RbCuZnS$_2$ (No. 119)
functional: r2SCAN+rVV10
V/N: 20.5 A^3/atom